Calculated properties

HfZr3O8 [P-4m2], -1% uniaxial strain along [110]
functional: PBEsol
mean transverse strain ε_trans: 0.217 %

monoclinic ordered In0.75Ga0.25Te0.5Se0.5 [No. 5], +0.75% isotropic strain within the (010) plane
functional: PBEsol
cell volume per atom: 28 Å3/atom